Simulation summary

## Si(110), with one H on each top Si atom, etch step (*Si)(*SiH)2SiI + I2(g) → (*Si)(*SiH)SiI2 + *SiHI (I2 breaking the Si-Si chain bond), 1.25 nm² cell
rev-vdW-DF2//r2SCAN+rVV10 results
remark: not checked against measurements
adsorption energy before reaction (negative if bound): -0.50 eV
reaction energy (from the separated reactants to the product): 1.34 eV
reaction energy (from the separated reactants to the product, at the best site found): 0.71 eV

## hydroxylated α-cristobalite SiO2(101) with 4.9 single silanols per nm², reaction O-Co(C5H5)* + HCOOH → O-Co(O2CH)* + CpH (co-reactant's ligand exchange; following O-H* + CoCp2 → O-Co(C5H5)* + CpH; the grafted Co is bonded to one O and one OH of the surface), 1.63 nm² cell
RPBE//r2SCAN+rVV10 results
remark: not checked against measurements; its electronic state is in doubt; the reference surface isn't in its lowest form
adsorption energy before reaction (negative if bound): -0.46 eV
reaction energy (from the separated reactants to the separated products): 0.04 eV
reaction energy (from the separated reactants to the separated products, at the best site found): -0.02 eV
reaction energy (from the separated reactants to the adsorbed products, before desorption): 0.19 eV

## clean strained Ge(001)-(2×1), ε_∥ = −1.5%, reaction SiH3CH3(g) → SiH2CH3* + H* (dissociative adsorption) at the two atoms of one dimer (bare Ge and bare Ge), 2.48 nm² cell
RPBE//r2SCAN+rVV10 results
remark: not checked against measurements
adsorption energy before reaction (negative if bound): 0.19 eV
reaction energy (from the separated reactants to the product): -0.73 eV

## beta-Si3N4 (0001) surface bearing 6.0 NH2 and 6.0 NH per nm², etch step (*N)2(*NH)SiF + HF(g) → (*N)(*NH)SiF2 + *NH (HF breaking the Si-N back bond (to *N)), 1.50 nm² cell
ωB97M-V//r2SCAN+rVV10 results
remark: not checked against measurements
adsorption energy before reaction (negative if bound): -0.66 eV
reaction energy (from the separated reactants to the product): 0.09 eV
reaction energy (from the separated reactants to the product, at the best site found): -0.16 eV